Simulation summary

[LDA] nickel monosilicide (NiSi), (100)-oriented film, about 10 Å thick, with Ge for the outermost Si: WF = 4.73 eV
[GGA-PBE] Cu₃Ni(111) (Pm3̄m, #221), 6.1 Å film: surface energy = 1.85 J/m2